* MgBaAs2 [Fmm2], n-type conduction: r2SCAN + SOC (remark: The undoped crystal's own electrons and holes change the coefficient by 10 μV/K or more up to 10¹⁹ per cm³ at 300 K, up to 10¹⁹ at 600 K and up to 10²⁰ at 900 K, and the second set's often at heavier doping and lower temperature too. Those values hang on the gap, and on giving electrons and holes the same relaxation time. r2SCAN usually makes a gap too narrow. HSE06 gives these bands a gap of 0.12 eV) peak τ-scaled power factor σS²/τ at 300 K 11 ×10¹⁰ W/(m K² s), peak τ-scaled power factor σS²/τ at 600 K 22 ×10¹⁰ W/(m K² s), peak τ-scaled power factor σS²/τ at 900 K 40 ×10¹⁰ W/(m K² s)
* ordered Cd0.5Zn0.5Se [Cm]: HSE06 + SOC undoped Seebeck coefficient at 900 K -706 μV K⁻¹